Calculated properties

## C15 TiCr₂
r2SCAN results
a-axis lattice constant: 6.8222 Å
observed: a = 6.993 Å (C15)

## polar o-ZrO₂ with 6.25% of the cations replaced by Lu and 1.56% of the O sites left vacant as compensation, stress-free, one quasi-random Zr30Lu2O63 cell
LDA results
remark: not checked against measurements
unit-cell parameter a: 5.215 Å
lattice parameter b: 5.026 Å
unit-cell dimension along the c axis: 5.054 Å